Formula, Space group, System, Theory, Result
Mg3Pd2Au4Zn3, Imm2, -, r2SCAN, E_form -0.5 eV per atom
TaW3Si8 (001), No. 12, film 7.9 angstroms in thickness, r2SCAN, WF 4.4 eV